First-principles data

r2SCAN-D4/SMD//B3LYP-D4 run on reaction of HF2⁻ with GeH(GeH3)2-H (a germanium cluster model) in water that breaks the Ge–H bond, 4 additional explicit water molecules, 1 M etchant, direct pathway without adduct formation (remark: this method missed its lab check; the change with temperature is unreliable; ωB97M-V's barriers for Ge and SiGe are far above those from measured etch rates) finished: log10 of the reaction rate per bond in 1/s from the Eyring equation at 80 °C with 1 M etchant = -6.7
HSE06 on r2SCAN+rVV10 geometries run on polar orthorhombic (Pca21) HfO2 with Al on 12.5% of the cation sites and compensating vacancies on 3.12% of the O sites, with the dopants filling adjacent cation planes in turn, normal to the polar phase's b axis, shift-across path via Pbcm (O crosses the cation planes), homogeneous reversal, Hf28Al4O62 cell, zero stress finished: computed band gap E_g (at the transition state) = 5.51 eV
r2SCAN+rVV10 run on chlorinated m-HfO2(-111) with 9.2 Cl/nm², top Hf atom (originally bonded to 4 O and 3 Cl) carrying 3 Me2amd (the surface has 3 Cl fewer; Me2amd = N,N'-dimethylacetamidinate), 1.31 nm^2 surface supercell (remark: includes the strain of a crowded layer) finished: Hf Bader charge = 2.59 e, Q_Bader(ligands, total) = -1.79 e, displacement of the Hf atom away from the surface = 3.97 Å, length of the shortest bond between Hf and a surface atom = 2.71 Å, remaining back-bond count of the Hf atom to the surface = 2
DFT (PBEsol) run on perovskite SrTiO3, (110) film clamped to the lattice of SrNbO3, space group Cc, pseudocubic axes a ≤ b (remark: the same calculation in r2SCAN+rVV10 missed its lab check; the cell is polar, so this may be a frozen ferroelectric's response; r2SCAN+rVV10 missed a lab check of how strain shifts anatase's soft mode; omits the quantum motion that keeps real SrTiO3 non-polar) finished: soft-mode frequency (E ∥ a) = 95 cm-1, soft-mode frequency ω_s in the b direction = 95 cm-1, c-axis soft-mode frequency = 62 cm-1, soft-mode fraction of the ionic dielectric constant along a = 0.16, soft-mode share of the b-axis lattice permittivity = 0.16, soft-mode fraction of the ionic dielectric tensor component ε_ion,cc = 0.30
scalar-relativistic r2SCAN run on isolated neutral S–Rh diatomic system, lowest-lying state found, unrestricted orbitals (remark: spin-contaminated, so the true ground state's may differ) finished: N_α − N_β at R = 0.3 Å = 3
r2SCAN+rVV10 run on unsupported MgO(100) film (NaCl structure, Fm-3m, 8 cation layers), lateral cell dimensions optimized, as-cut areas used, no adsorbates (remark: not checked against measurements) finished: cation sublattice layer spacing L1–L2 (L1 at the surface, both faces averaged) = 2.086 Å, cation sublattice layer spacing L2–L3 (L1 at the surface, both faces averaged) = 2.110 Å, cation sublattice layer spacing L3–L4 (L1 at the surface, both faces averaged) = 2.104 Å, cation sublattice layer spacing L4–L5 (L1 at the surface, both faces averaged) = 2.106 Å
optB88-vdW//r2SCAN+rVV10 run on dimerized Si(100)-(2×1) surface saturated with one H atom per dimer atom, reaction Si-H* + SiCl4 → Si-Cl* + SiHCl3, simulation cell cross-section 1.18 nm² (remark: not checked against measurements) finished: energy of the adsorbed products relative to the separated reactants = -0.53 eV, energy of the separated products relative to the separated reactants = -0.15 eV, desorption energy of the gaseous by-product = 0.39 eV
r2SCAN meta-GGA run on amorphous In-Zn mixed oxide with a molar In-to-Zn ratio of 1:3, O atom (bonded to 1 In and 3 Zn; to 1 In and 4 Zn without the defect; 2.43 Å from the defect) at an O vacancy (charge 0; the missing O was bonded to 2 In and 2 Zn; nearest metals Zn at 1.5 Å, In at 1.9 Å, In at 2.4 Å, Zn at 2.6 Å and Zn at 3.0 Å) (remark: not checked against measurements; a learned potential made the glass; it may ionize in a larger cell; includes a lasting rearrangement of the glass; with the core hole its sign may differ) finished: ΔE_B(O 1s, initial state) with respect to the pristine-film O average = -0.13 eV, O 1s binding energy shift without final-state effects, relative to the same atom in the absence of the defect = 0.02 eV
PBE0-D3(BJ)//ωB97X-D3(BJ) run on gas-phase dissociative electron attachment e⁻ + MeCN → CH2CN + H⁻, parent molecule: acetonitrile (remark: not checked against measurements) finished: thermodynamic energy threshold E_thr at 0 K = 3.32 eV
r2SCAN meta-GGA run on polar Pca2₁ ZrO2 containing Ba on 3.12% of cation sites together with compensating O-site vacancies on 1.56% of O sites, epitaxially strained to the (001) plane of the polar phase at -2% biaxial strain, in its own lowest-energy orientation, single Zr31BaO63 SQS (remark: not checked against measurements) finished: ΔE relative to the polar Pca2_1 film = -21.0 meV per formula unit
r2SCAN meta-GGA run on In-Ga-Zn oxide (amorphous, 1:3:2 metal atomic ratio), Ga atom (bonded to 5 O; 3.64 Å from the defect) at an O vacancy holding two H (charge +2; as one H on metal and a hydroxyl; the missing O was bonded to 1 Ga and 3 Zn; nearest metals Ga at 1.7 Å, Zn at 2.1 Å, Zn at 2.2 Å, Zn at 2.7 Å and Ga at 3.0 Å) (remark: such values missed their lab check; a learned potential made the glass; includes a lasting rearrangement of the glass) finished: ⁷¹Ga quadrupolar coupling constant C_Q = 31.0 MHz, EFG tensor asymmetry = 0.19
rev-vdW-DF2 run on one Ta atom on free-standing monolayer 1H-TaS2 with one Ta vacancy, at its final position after adsorption (remark: the same calculation in r2SCAN+rVV10 missed its lab check) finished: perpendicular distance from the mid-plane of the sheet = 0.00 Å
RPBE//rev-vdW-DF2 run on AlFI2 adsorbed on Al/Ni-terminated NiAl(110) (remark: the same calculation in rev-vdW-DF2 missed its lab check; a bond is so stretched that an adsorbate may be little more than its pieces; some starts fell apart, so it may be short-lived) finished: chemisorption or physisorption energy (negative if bound) = -1.05 eV, formation energy relative to Al(s), HF(g), HI(g) and H2(g) = -4.00 eV
r2SCAN+rVV10 run on titanium-doped ZrO2 in the polar Pca2_1 phase, Ti on 6.25% of cation sites, (001) thin film, in-plane biaxial strain -2%, one Zr30Ti2O64 quasirandom supercell, homogeneous ferroelectric switching along the polar/spacer layer-exchange path finished: average anion displacement relative to the cations = 0.611 Å, effective charge per anion over the polarization reversal path = -2.05 e
HSE06 on r2SCAN geometries run on amorphous Ga2O3, O atom (bonded to 3 Ga; 3.01 Å from the defect) at interstitial H (charge -1; as a hydroxyl; nearest metals Ga at 2.5 Å, Ga at 2.6 Å, Ga at 2.6 Å, Ga at 2.7 Å and Ga at 3.0 Å) (remark: such values missed their lab check; a learned potential made the glass; metals trap two of the electrons, and in HSE06 such forms are almost never as stable as charge +1) finished: oxygen-17 quadrupolar coupling C_Q = 7.08 MHz
ωB97X-D3(BJ) run on gaseous W(NH2)3⁻, triplet, anion of: triamidotungsten finished: net atomic charge of tungsten in the Hirshfeld scheme = -0.07 e, Hirshfeld charge on each NH2 ligand = -0.31 e, spin population (Hirshfeld) of the tungsten atom = 1.90, ρ_spin(Hirshfeld) per NH₂ ligand = 0.03
r2SCAN+rVV10//rev-vdW-DF2 run on reaction Ta((CH3)3CN)(N(CH3)2)3(g) + 2 SiH2I2(g) → TaSi2(s) + CH3C(CH2)CH3(g) + 2 CH3NCH2(g) + 2 HCN(g) + 7/2 H2(g) + 4 HI(g) (remark: this method missed its lab check, putting depositions too far uphill) finished: reaction energy (electronic) = 9.98 eV, ΔG at 200 °C with each gas at 1 bar = 2.48 eV, ΔG at 300 °C with each gas at 1 bar = 1.18 eV, ΔG at 400 °C with each gas at 1 bar = -0.13 eV
r2SCAN+rVV10 run on wurtzite GaN doped with 16.7% Y on the cation sites, (0001) film, +1% biaxial strain, one Ga40Y8N48 SQS (remark: not checked against measurements) finished: open-circuit LA velocity along c, v_L^D = 7.06 km s⁻¹
rev-vdW-DF2 run on SiHOC(CH3)(CHC(CH3)(O)) adsorbed on Co/Si-terminated CoSi2(110) (remark: this method missed its lab check) finished: formation energy relative to CH4(g), H2O(g), SiH4(g) and H2(g) = 2.96 eV
ωB97M-V/C-PCM//B3LYP-D4 run on H3O⁺-assisted hydrolysis of Si(CH3)2(NH2)–NHSiH3 (a cluster mimicking SiCN) at the Si–N bond in water, 3 additional explicit water molecules, 1 M etchant, associative mechanism (remark: this method missed its lab check; the change with temperature is unreliable; ωB97M-V's Si-N barriers are far below those from measured etch rates) finished: log10 of the reaction rate per bond in 1/s from the Eyring equation at 80 °C with 1 M etchant = 4.4, log10 of the reaction rate per bond in 1/s from the Eyring equation at 160 °C with 1 M etchant = 5.5
RPBE//r2SCAN+rVV10 run on bare Mo(110), reaction ZnEt2 → ZnEt* + Et* (dissociative adsorption), 1.12 nm² cell (remark: r2SCAN+rVV10 missed its lab check on barriers; the saddle may be that of another motion) finished: transition-state energy relative to the adsorbed state = -0.05 eV, saddle-point energy relative to the separated reactants = -0.40 eV, reverse barrier = 0.69 eV, overall barrier height, largest energy difference between any state and a later, higher one = 0.00 eV
HISS run on quartz (SiO2) (P3_221, no. 154), Ir in an interstitial position (Ir_i), total magnetic moment 0 μB for q = +3 and 1 μB for q = +2, metastable configuration at q = +2 (remark: a lower electronic state was found; an unsure charge correction; such barriers missed their lab check, and real ones can be far lower) finished: classical activation energy for hole capture at charge +2, from the CC diagram = 0.12 eV, Marcus barrier height for hole trapping at the defect with charge +2 = 0.11 eV
r2SCAN-D4//ωB97X-D3(BJ) run on the gas-phase dissociative electron attachment e⁻ + Nb(NtBu)H2 → NbH2 + NtBu⁻ (remark: not checked against measurements) finished: thermodynamic energy threshold E_thr at 0 K = 5.26 eV
HISS run on near-interfacial V_O defect with one N atom added, a-Al2O3 on a-InGaZn4O7, 0.2 angstroms inside the InGaZn4O7 (amorphous) from interface 2 (remark: one site in one model; shallow levels aren't counted; includes a wider rearrangement of the stack) finished: stable charge state at the VBM of amorphous InGaZn4O7 = 3 e, stable charge q with the Fermi energy at the amorphous InGaZn4O7 conduction-band edge = -1 e